ordered WS₀.₇₅Se₁.₂₅ (P3m1, No. 156), +3% biaxial strain in (0001), no Poisson relaxation by PBE+D3(BJ) → energy relative to the unstrained structure 25.47 meV/atom, mean in-plane stress (negative in compression) 6.997 GPa
CrMo₃N₄ (P-3m1, No. 164), P3m1 atomic arrangement with 12% mixed pairs by DFT (PBEsol) → volume 9.3 Å³/atom
ordered HfSn₀.₅Ge₀.₅O₄ (Immm, No. 71), uniaxial ε_[100] = +2.4%, ε⊥ = 0 by DFT (PBEsol) → mean distance to the closest neighbouring atom 1.991 Å, minimum first-shell coordination distance d_min of Hf 2.063 Å, maximum distance from Hf to its first-shell neighbors 2.089 Å
HfO₈Si₃ (Fmm2, No. 42), at p = 3 GPa by DFT (PBEsol) → volume 19.9 Å³/atom
ordered YIn₀.₅Ga₀.₅O₃ (P-6m2, No. 187) by DFT (PBE) → cell parameter a 3.629 Å, unit cell dimension c 11.97 Å, mass density 5.575 g/cm3, mean distance to the closest neighbouring atom 2.083 Å, minimum first-shell coordination distance d_min of O 1.879 Å, maximum distance from O to its first-shell neighbors 2.322 Å
ordered Pb₂ZnSe₀.₅Te₂.₅ (Pm, No. 6), ε_[100] = +1%, uniaxial by GLLB-SC → theoretical Eg 1.24 eV
GaIn₂P₃ (Imm2, No. 44), applied [010]–[100] shear of +2.25% by DFT (PBEsol) → mean distance to the closest neighbouring atom 2.419 Å, minimum first-shell coordination distance d_min of In 2.526 Å, maximum distance from In to its first-shell neighbors 2.542 Å
C₄Mo₃Si₂Ta₃ (P3m1, No. 156) by PET-OMat-S (machine-learned potential) → formation enthalpy -0.39 eV atom⁻¹
ordered Sn₀.₂₅Si₀.₇₅O₂ (C2, No. 5), at p = 10 GPa by DFT (PBE) → mh* (harmonic average over directions) 2.181 m0
AlCo₂Mo (Fm-3m, No. 225), ε_[001] = -1.5%, uniaxial by DFT (PBE) → total magnetic moment per atom 0.68 Bohr magnetons per atom
ZnSiN₂ (zinc silicon nitride) (R3m, No. 160), +1.6% biaxial strain in (0001), no Poisson relaxation by PBE+D3(BJ) → wavenumber of the lowest-lying optical phonon at the Brillouin zone centre (negative if imaginary) 165.9 1/cm
hexagonal nickel(II) selenide (P6₃/mmc, No. 194) by DFT (PBEsol) → mass density 7.752 g/cm3, mean distance to the closest neighbouring atom 2.464 Å, cell parameter a 3.652 Å, unit cell dimension c 5.107 Å, Ni-site bond length averaged over the 6 nearest neighbours 2.465 Å; vs lab value: density = 7.2 g/cm³ (hexagonal, 298 K), a = 3.658, c = 5.354 Å (NiAs type)
In2PAs (P3m1) by DFT (PBEsol) → wavenumber of the lowest-lying optical phonon at the Brillouin zone centre (negative if imaginary) 36.59 1/cm
AgBi₂CoY₂ (R3m, No. 160), +1% equibiaxial strain in (0001) by DFT (PBEsol) → out-of-plane strain ε⊥ for the (0001) orientation -0.781 %
MgCd2ZnO4 (P3m1), +2.4% biaxial strain in the (10-10) plane, other dimensions held by HSE06 hybrid DFT → theoretical Eg 1.50 eV
ordered Sc₀.₅In₀.₅N (P4/nmm, No. 129) by HSE06 hybrid DFT → theoretical Eg 1.58 eV
NaAu2 (Fd-3m), at 10 GPa by LDA (VWN) (remark: doubtful) → DOS within ~0.2 eV of EF 0.211 states/eV per atom
anatase HfO2 (I41/amd), -1% biaxial strain in the (001) plane by r2SCAN meta-GGA → electron effective mass 0.62 m0
B1 germanium carbide by PET-MAD-S 1.6 (machine-learned potential) (remark: doubtful: it includes the strain energy of another functional's geometry) → energy difference ΔE with respect to the P63/mmc phase 472.9 meV/atom
AlN₃ScY (P3m1, No. 156), +0.5% equibiaxial strain in (0001) by DFT (PBE) → volume 11.6 Å³/atom
ordered K₀.₅Li₀.₅NbO₃ (R3m, No. 160), R3m atomic arrangement with 40% mixed pairs by SevenNet-l3i5 (machine-learned potential) → configurational energy (R3 ordering taken as zero) 284.1 meV/atom
ordered GaTe₀.₂₅Se₀.₇₅ (P3m1, No. 156), ε_[0001] = +1%, uniaxial by PBE+D3(BJ) → electron effective mass 0.09 m0
MoReS₃Te (P3m1, No. 156) by PBE+D3(BJ) → cell parameter a 3.286 Å, unit cell dimension c 12.21 Å, mass density 7.354 g/cm3, mean distance to the closest neighbouring atom 2.451 Å
CaTiO3 (P4mm), on the lattice of PbTiO3 by DFT (PBE) → low-frequency dielectric constant 20.1; vs lab value: unstrained CaTiO3 (perovskite): static permittivity = 170 (ceramic, microwave, about 7 GHz)